Calculated properties

La2Co3Al9 (Cmcm, No. 63) / DFT (PBE) / heat of formation -0.49 eV atom⁻¹